Simulation summary

Formula & Symmetry & Functional & Remark & Bulk/shear modulus ratio & Longitudinal speed of sound [km s⁻¹] & Shear sound velocity [km s⁻¹] & Mean sound velocity vm [km s⁻¹] & Debye temperature θD [K] & κL,min [W/(m K)] & measured \\
\hline
AuPS2 & Cm & r2SCAN+rVV10 & - & 1.72 & 3.40 & 1.94 & 2.16 & 231 & 0.52 & - \\
Ba2Sr2In3 & R-3m & r2SCAN meta-GGA & metallic, and in good metals electrons carry most of the heat & 1.59 & 2.82 & 1.65 & 1.83 & 158 & 0.29 & - \\
ordered Cd0.5Zn0.5S & Pmc2_1 & r2SCAN meta-GGA & - & 2.85 & 4.72 & 2.31 & 2.59 & 274 & 0.65 & - \\
Rh6Zn5Al & Cmmm & r2SCAN meta-GGA & metallic, and in good metals electrons carry most of the heat & 2.18 & 5.63 & 3.01 & 3.36 & 422 & 1.2 & - \\
MgPt7Bi2P2 & I4/mmm & r2SCAN meta-GGA & metallic, and in good metals electrons carry most of the heat & 2.79 & 3.96 & 1.95 & 2.19 & 245 & 0.62 & - \\
BaYMg6 & P-6m2 & r2SCAN meta-GGA & metallic, and in good metals electrons carry most of the heat & 3.03 & 4.03 & 1.93 & 2.17 & 212 & 0.47 & - \\
NiZrS2 & Pnma & r2SCAN meta-GGA & - & 1.86 & 5.91 & 3.31 & 3.68 & 425 & 1.0 & - \\
Zr5Sn4 & P63/mcm & r2SCAN meta-GGA & metallic, and in good metals electrons carry most of the heat & 1.62 & 5.12 & 2.98 & 3.31 & 350 & 0.78 & - \\
Sr3Pt2Au & Cmmm & r2SCAN meta-GGA & metallic, and in good metals electrons carry most of the heat & 2.22 & 3.07 & 1.63 & 1.82 & 184 & 0.41 & - \\
AuSnP2 & C2/m & r2SCAN meta-GGA & metallic, and in good metals electrons carry most of the heat & 1.78 & 4.10 & 2.32 & 2.58 & 279 & 0.64 & - \\
Sn3As2S6 & P-3 & r2SCAN+rVV10 & - & 3.00 & 3.56 & 1.71 & 1.92 & 196 & 0.46 & - \\
Y2Cu4ZnGe3 & P-4m2 & r2SCAN meta-GGA & metallic, and in good metals electrons carry most of the heat & 1.98 & 5.09 & 2.80 & 3.12 & 364 & 0.92 & - \\
MgPd12Bi3 & P4/mmm & r2SCAN meta-GGA & metallic, and in good metals electrons carry most of the heat & 3.09 & 4.13 & 1.96 & 2.21 & 257 & 0.69 & - \\
CoFeO(PO4) & Pnma & r2SCAN+U & - & 2.76 & 7.26 & 3.59 & 4.03 & 540 & 1.6 & - \\
CaGa4Se7 & Pmn2_1 & r2SCAN+rVV10 & - & 1.59 & 3.10 & 1.81 & 2.01 & 200 & 0.42 & - \\
AlB2-type CaGa2 & - & r2SCAN meta-GGA & metallic, and in good metals electrons carry most of the heat & 1.44 & 4.71 & 2.83 & 3.13 & 328 & 0.72 & - \\
Ir2Ga9 & P2_1/c & r2SCAN meta-GGA & metallic, and in good metals electrons carry most of the heat & 1.71 & 4.56 & 2.61 & 2.90 & 340 & 0.84 & Ir2Ga9 (Rh2Ga9 type, Pc): Debye temperature 325 K \\
RbEu(SO4)2 & C2/c & r2SCAN meta-GGA & - & 1.85 & 3.71 & 2.08 & 2.31 & 285 & 0.75 & - \\
MgInAlS4 & Imma & r2SCAN meta-GGA & - & 2.08 & 6.31 & 3.41 & 3.81 & 415 & 0.98 & - \\
Ti3VN4 & Cmmm & r2SCAN meta-GGA & metallic, and in good metals electrons carry most of the heat & 1.41 & 9.97 & 6.02 & 6.66 & 940 & 2.8 & - \\
Y4SnBiSe2 & P2/m & r2SCAN+rVV10 & metallic, and in good metals electrons carry most of the heat & 1.62 & 4.38 & 2.55 & 2.83 & 280 & 0.58 & - \\
Sc3MnGa3Ge2 & P-62m & r2SCAN meta-GGA & metallic, and in good metals electrons carry most of the heat & 1.56 & 5.50 & 3.23 & 3.58 & 412 & 0.99 & - \\
CaLaSi & Pnma & r2SCAN meta-GGA & metallic, and in good metals electrons carry most of the heat & 1.71 & 4.67 & 2.68 & 2.97 & 289 & 0.59 & - \\
VCr5Ir6 & Immm & r2SCAN meta-GGA & metallic, and in good metals electrons carry most of the heat & 1.78 & 5.31 & 3.01 & 3.35 & 417 & 1.1 & - \\
Ba3ZnTe2O9 & P-3m1 & r2SCAN meta-GGA & metallic, and in good metals electrons carry most of the heat & 2.23 & 5.51 & 2.92 & 3.26 & 399 & 1.1 & - \\
Ba2CuMn(P2O7)2 & P1 & r2SCAN+U & - & 2.04 & 4.89 & 2.66 & 2.97 & 374 & 1.0 & - \\
Pb4MnSb6S14 & P21/c & r2SCAN meta-GGA & - & 2.13 & 2.92 & 1.57 & 1.75 & 178 & 0.39 & - \\
Bi4O3(BO3)2 & P2_1/c & r2SCAN meta-GGA & - & 2.12 & 3.88 & 2.09 & 2.33 & 290 & 0.78 & - \\
Pb7SnTe8 & Fm-3m & r2SCAN+rVV10 & - & 1.61 & 3.22 & 1.88 & 2.08 & 192 & 0.37 & - \\
La5Al2Sb & I4/mcm & r2SCAN meta-GGA & metallic, and in good metals electrons carry most of the heat & 2.38 & 3.53 & 1.83 & 2.05 & 193 & 0.40 & - \\
Sc3NiSi2 & Pnma & r2SCAN meta-GGA & metallic, and in good metals electrons carry most of the heat & 1.71 & 6.74 & 3.86 & 4.29 & 487 & 1.2 & - \\
Co2Si3P & P-4m2 & r2SCAN meta-GGA & metallic, and in good metals electrons carry most of the heat & 2.71 & 7.14 & 3.55 & 3.98 & 513 & 1.5 & - \\